Q: What does DD-PBE0 on HSE06 geometries give for the point defect Li_{Mg} in MgO (charge 0, spin 1/2, about C4v symmetry, nucleus: Mg with 6 O at 2.01 to 2.21 Å, 2.21 Å from the atom with the most spin) (remark: HSE06, which gave the structure, may spread the hole too far)?
A: The magnesium-25 quadrupole coupling constant eQV_zz/h is 6.22 MHz and the Voronoi spin population of the atom is 0.006 electrons.

Q: What does HSE06 give for Mg on C's site next to a vacancy of C in C (Fd-3m) (charge -3, spin 1/2, about Ci symmetry, nucleus: Mg with 6 C at 2.05 to 2.07 Å, part of the defect, 2.06 Å from the atom with the most spin)?
A: The magnesium-25 quadrupole coupling constant eQV_zz/h is -9.39 MHz, the asymmetry of the EFG tensor is 0.45, the Voronoi spin population of the atom is 0.025 electrons, the net s-electron spin within the atom's projector augmented-wave sphere is -0.004 electrons, the l = 1 component of the spin population in the atom's PAW sphere is -0.006 electrons and the d-projected spin magnetization within the atom's PAW sphere is 0.024 electrons.

Task: estimate the PBEsol on HSE06 geometries result for the Mg_{Si}-Mg_{Si} complex in 4H-SiC (4H polytype, charge -1, spin 3/2, on the hexagonal site of Si and the quasi-cubic site of Si, about C1 symmetry, nucleus: Mg with 4 C at 2.05 to 2.15 Å, part of the defect, 2.09 Å from the atom with the most spin).
Answer: magnesium-25 quadrupole coupling constant eQV_zz/h -9.41 MHz and Voronoi spin population of the atom 0.066 electrons

Q: What does r2SCAN on HSE06 geometries give for Mg on Ga's site next to Zn on Ga's site in wurtzite GaN (P63mc) (charge -1, spin 1/2, about C1 symmetry, nucleus: Mg with 4 N at 2.01 to 2.10 Å, part of the defect, 2.1 Å from the atom with the most spin)?
A: The magnesium-25 quadrupole coupling constant eQV_zz/h is 6.69 MHz and the Voronoi spin population of the atom is 0.011 electrons.

Q: What does PBEsol on HSE06 geometries give for Mg on B's site next to Mg on B's site in h-BN (P63/mmc) (at the measured lattice, charge -1, spin 1/2, about C1 symmetry, nucleus: Mg with 4 N at 1.92 to 2.27 Å, part of the defect, 1.92 Å from the atom with the most spin) (remark: this charge is never the stable one; the sign means little, as η is near 1)?
A: The magnesium-25 quadrupole coupling constant eQV_zz/h is 10.3 MHz.

Q: What does r2SCAN on HSE06 geometries give for the Mg_{Al}-Mg_{Al} complex in AlN (charge -1, spin 1/2, about Cs symmetry, nucleus: Mg with 4 N at 2.00 to 2.07 Å, part of the defect, 2.07 Å from the atom with the most spin)?
A: The magnesium-25 quadrupole coupling constant eQV_zz/h is 9.20 MHz and the Voronoi spin population of the atom is 0.008 electrons.

Task: estimate the HSE06 result for Mg on Ti's site next to interstitial H in anatase TiO2 (I41/amd) (charge 0, spin 1/2, about Cs symmetry, nucleus: Mg with 6 O at 2.04 to 2.18 Å, part of the defect, 2.18 Å from the atom with the most spin) (remark: this charge is never the stable one).
Answer: magnesium-25 quadrupole coupling constant eQV_zz/h 4.97 MHz, asymmetry of the EFG tensor 0.03, Voronoi spin population of the atom -0.002 electrons, net s-electron spin within the atom's projector augmented-wave sphere -0.001 electrons and l = 1 component of the spin population in the atom's PAW sphere -0.001 electrons

Task: estimate the DD-PBE0 on HSE06 geometries result for the Mg_{Ga}-In_{Ga} complex in β-Ga2O3 (charge +1, spin 1, on the Ga site with 6 O at a mean 2.00 Å and the Ga site with 6 O at a mean 2.00 Å, about C1 symmetry, nucleus: Mg with 6 O at 1.96 to 2.15 Å, part of the defect, 2.15 Å from the atom with the most spin).
Answer: magnesium-25 quadrupole coupling constant eQV_zz/h -10.0 MHz and Voronoi spin population of the atom -0.007 electrons